Calculations on the francium sodium gallium chloride Fr2NaGaCl6 in Fm-3m, #225 with r²SCAN+rVV10 yield a mean Bader atomic volume of francium of 38.8 Å^3, a mean Bader atomic volume of sodium of 9.2 Å^3, a mean Bader atomic volume of gallium of 9.1 Å^3 and a mean Bader atomic volume of chlorine of 30.0 Å^3. With r2SCAN meta-GGA, we obtain for the Sr-Ag-In-Ga compound Sr2AgIn4Ga3 in P-4m2, #115 a mean Bader atomic volume of strontium of 21.0 Å^3, a mean Bader atomic volume of silver of 25.0 Å^3, a mean Bader atomic volume of indium of 26.9 Å^3 and a mean Bader atomic volume of gallium of 24.6 Å^3. Calculations on the Ba-Ca compound BaCa5 in Cmmm, #65 with r2SCAN meta-GGA yield a mean Bader atomic volume of barium of 43.0 Å^3 and a mean Bader atomic volume of calcium of 47.4 Å^3. With r2SCAN meta-GGA, we obtain for the uranium manganese germanide UMn2Ge2 in I4/mmm, #139 a mean Bader atomic volume of uranium of 22.2 Å^3, a mean Bader atomic volume of manganese of 13.7 Å^3 and a mean Bader atomic volume of germanium of 20.8 Å^3. With r²SCAN+rVV10, we obtain for the cesium lead oxide Cs4PbO4 in P2_1/c, #14 a mean Bader atomic volume of cesium of 34.9 Å^3, a mean Bader atomic volume of lead of 18.8 Å^3 and a mean Bader atomic volume of oxygen of 18.6 Å^3. With r2SCAN meta-GGA, we obtain for the La-Co-Pd compound La4CoPd3 in Pmm2, #25 a mean Bader atomic volume of lanthanum of 23.7 Å^3, a mean Bader atomic volume of cobalt of 23.3 Å^3 and a mean Bader atomic volume of palladium of 27.2 Å^3. Calculations on KSb2O4H2Te2 in R-3, #148 with r2SCAN meta-GGA yield a mean Bader atomic volume of potassium of 19.9 Å^3, a mean Bader atomic volume of antimony of 21.8 Å^3, a mean Bader atomic volume of oxygen of 16.5 Å^3, a mean Bader atomic volume of hydrogen of 1.6 Å^3 and a mean Bader atomic volume of tellurium of 38.1 Å^3. With r²SCAN+U, we obtain for CaIrO3-type sodium nickel fluoride a mean Bader atomic volume of sodium of 7.7 Å^3, a mean Bader atomic volume of nickel of 8.7 Å^3 and a mean Bader atomic volume of fluorine of 12.9 Å^3. Calculations on the Sc-Pd-Cu compound ScPdCu in I4mm, #107 with r2SCAN meta-GGA yield a mean Bader atomic volume of scandium of 10.4 Å^3, a mean Bader atomic volume of palladium of 21.0 Å^3 and a mean Bader atomic volume of copper of 16.1 Å^3. With r²SCAN+rVV10, we obtain for C4H9Cl3Sn in P2_1/m, #11 a mean Bader atomic volume of tin of 17.0 Å^3, a mean Bader atomic volume of carbon of 9.6 Å^3, a mean Bader atomic volume of hydrogen of 6.9 Å^3 and a mean Bader atomic volume of chlorine of 32.9 Å^3. Calculations on potassium nitrate-IV with r2SCAN meta-GGA yield a mean Bader atomic volume of potassium of 18.7 Å^3, a mean Bader atomic volume of nitrogen of 5.7 Å^3 and a mean Bader atomic volume of oxygen of 15.2 Å^3. With r2SCAN meta-GGA, we obtain for the Sc-Ru-Rh compound Sc6RuRh in I4/mmm, #139 a mean Bader atomic volume of scandium of 18.1 Å^3, a mean Bader atomic volume of ruthenium of 30.1 Å^3 and a mean Bader atomic volume of rhodium of 28.8 Å^3. With r2SCAN meta-GGA, we obtain for Ba3Mg7Au4 in C2/m a mean Bader atomic volume of barium of 28.4 Å^3, a mean Bader atomic volume of magnesium of 13.1 Å^3 and a mean Bader atomic volume of gold of 47.7 Å^3. Calculations on ZrTi2O6 in Cm with r2SCAN meta-GGA yield a mean Bader atomic volume of zirconium of 10.4 Å^3, a mean Bader atomic volume of titanium of 6.9 Å^3 and a mean Bader atomic volume of oxygen of 13.3 Å^3. With r2SCAN meta-GGA, we obtain for Sc4AgIn in C2/m a mean Bader atomic volume of scandium of 16.6 Å^3, a mean Bader atomic volume of silver of 31.2 Å^3 and a mean Bader atomic volume of indium of 35.3 Å^3. Calculations on the hafnium gallium germanide Hf4GaGe in I422, #97 with r2SCAN meta-GGA yield a mean Bader atomic volume of hafnium of 18.5 Å^3, a mean Bader atomic volume of gallium of 20.4 Å^3 and a mean Bader atomic volume of germanium of 22.1 Å^3. Calculations on the scandium molybdenum ruthenium boride Sc2MoRu5B2 in P4/mbm, #127 with r2SCAN meta-GGA yield a mean Bader atomic volume of scandium of 9.7 Å^3, a mean Bader atomic volume of molybdenum of 13.7 Å^3, a mean Bader atomic volume of ruthenium of 16.9 Å^3 and a mean Bader atomic volume of boron of 7.9 Å^3. With r2SCAN meta-GGA, we obtain for the Sr-Ni-Ru-In compound Sr2NiRuIn4 in Amm2, #38 a mean Bader atomic volume of strontium of 19.9 Å^3, a mean Bader atomic volume of nickel of 19.4 Å^3, a mean Bader atomic volume of ruthenium of 24.8 Å^3 and a mean Bader atomic volume of indium of 26.9 Å^3. Calculations on manganese aluminate spinel with r²SCAN+U yield a mean Bader atomic volume of manganese of 11.3 Å^3, a mean Bader atomic volume of aluminum of 3.3 Å^3 and a mean Bader atomic volume of oxygen of 12.8 Å^3. Calculations on the lanthanum scandium oxide La3ScO6 in Cmc2_1, #36 with r2SCAN meta-GGA yield a mean Bader atomic volume of lanthanum of 18.9 Å^3, a mean Bader atomic volume of scandium of 10.4 Å^3 and a mean Bader atomic volume of oxygen of 16.0 Å^3. Calculations on the barium ytterbium nickel oxide BaYb2NiO5 in Immm, #71 with r²SCAN+U yield a mean Bader atomic volume of barium of 22.6 Å^3, a mean Bader atomic volume of ytterbium of 12.2 Å^3, a mean Bader atomic volume of nickel of 8.3 Å^3 and a mean Bader atomic volume of oxygen of 12.8 Å^3. Calculations on C20H16CoN6O10 in P-1, #2 with r²SCAN+rVV10 yield a mean Bader atomic volume of cobalt of 9.7 Å^3, a mean Bader atomic volume of carbon of 8.4 Å^3, a mean Bader atomic volume of oxygen of 16.7 Å^3, a mean Bader atomic volume of nitrogen of 13.8 Å^3 and a mean Bader atomic volume of hydrogen of 3.6 Å^3. With r2SCAN meta-GGA, we obtain for the Mg-Ta-Pd compound Mg4TaPd5 in P4/mmm, #123 a mean Bader atomic volume of magnesium of 5.5 Å^3, a mean Bader atomic volume of tantalum of 14.8 Å^3 and a mean Bader atomic volume of palladium of 24.1 Å^3. With r2SCAN meta-GGA, we obtain for the Rh-Pt-Zn-Sn compound RhPtZn3Sn2 in P6_3/mmc, #194 a mean Bader atomic volume of rhodium of 18.8 Å^3, a mean Bader atomic volume of platinum of 24.0 Å^3, a mean Bader atomic volume of zinc of 13.6 Å^3 and a mean Bader atomic volume of tin of 20.4 Å^3.